formula; space group; case; functional; remark; result; experimental value
(11-20)-oriented ZnSnAs2 surface; #156; 8.4 Å film; HSEsol; -; IP 5.41 eV; -
Zn2GeSnN4; Pc; -; GGA-PBE; -; "ρ 6.129 g cm⁻³; mean nearest-neighbor separation 1.968 Å; unit-cell parameter a 5.396 Å; b 6.666 Å; unit cell dimension c 5.697 Å; angle β between the conventional lattice vectors a and c 90.06 °"; -
HfZrTiGeO8; I-4; -; GGA-PBEsol; doubtful: the cell and its end members may not have kept one structure; enthalpy of mixing ΔH_mix from the I-4 end members HfZrTi2O8 and HfZrGe2O8 -8.122 meV per atom; -
monoclinic GaTe; -; -; PBE0@PBE; -; calculated smallest direct gap 1.885 eV; band gap 1.8 eV (layered, 0 K)